Calculations on a Br atom (bonded to Hf; accepting an H bond from O; one of 4 alike) of intact adsorbed HfBr4 on TiN(111) with a mixed O/OH termination (O:OH = 2:1) filling all sites of the next N layer (surface coverage 1.08 nm⁻²) with r2SCAN+rVV10 (remark: an idealized termination) yield an interatomic distance between bonded Br and Hf atoms of 2.59 angstrom, a H···A contact length of the accepted hydrogen bond (D = O) of 2.21 angstrom and a height above the topmost non-hydrogen atom of the adsorbate-free surface of 2.7 angstrom. With r2SCAN+rVV10, we obtain for a Br atom (in Br2Hf; bonded to Hf; one of 2 alike) of the adsorbed product of the step O-H* + O-HfBr3* → (O)2HfBr2* + HBr (earlier: HfBr4 binds at O-H and loses Br as HBr) on amorphous SiO2 with 4.1 OH groups/nm² (surface coverage 0.69 nm⁻²) (remark: one small patch, and a learned potential made the glass; the surface is metastable, as it has a lower form; the product may have lower forms) an interatomic distance between bonded Br and Hf atoms of 2.47 angstrom and a height above the topmost non-hydrogen atom of the adsorbate-free surface of 2.8 angstrom. Calculations on a Br atom (bonded to Hf; one of 4 alike) of intact adsorbed HfBr4 on Si(100)-(2×1), with one OH and one H on each dimer, and every OH on the same side of the row (coverage 0.85 per nm²) with r2SCAN+rVV10 yield an interatomic distance between bonded Br and Hf atoms of 2.50 angstrom and a height above the topmost non-hydrogen atom of the adsorbate-free surface of 2.8 angstrom.